According to r²SCAN+rVV10, orthorhombic KAlTeSe (Fmmm, #69) has a mean atomic volume of 28.9 Å³ per atom.

At the r²SCAN+rVV10 level, rhombohedral KSc4O2N3 (R-3m, #166) shows a mean atomic volume of 12.2 Å³ per atom.

According to r²SCAN+D3, cubic Co3CuGa4 (Im-3m, #229) has a mean atomic volume of 11.8 Å³ per atom.

At the r2SCAN level, AlB2-type GdB2 shows a mean atomic volume of 12.4 Å³ per atom.

According to r2SCAN, CoTi3TaO10 (C2/m) has a mean atomic volume of 11.3 Å³ per atom.

At the HSE06 level, orthorhombic CuGa3P2S2 (Pmc2_1, #26) shows a mean atomic volume of 19.7 Å³ per atom.

According to r2SCAN, monoclinic Nb10Zn2C7 (Pm, #6) has a mean atomic volume of 13.1 Å³ per atom.

According to r²SCAN+D4, monoclinic BiSbO2S (P2_1/c, #14) has a mean atomic volume of 19.5 Å³ per atom.

At the r2SCAN level, Pr3Ta3N8 (P21/c) shows a mean atomic volume of 13.9 Å³ per atom.

At the HSE06 level, Ca3Mn3SnO8 (R-3m) shows a mean atomic volume of 13.0 Å³ per atom.

At the r²SCAN+rVV10 level, trigonal InGaTeO6 (P-31c, #163) (spin polarisation off) shows a mean atomic volume of 10.8 Å³ per atom.

According to r²SCAN+rVV10, In4Se3S3 (I41md) has a mean atomic volume of 25.0 Å³ per atom.